Simulation summary

Be2Hf (space group No. 191), arsenic substitutional on beryllium, 1/24 substitution; r²SCAN; substitution energy -2.32 eV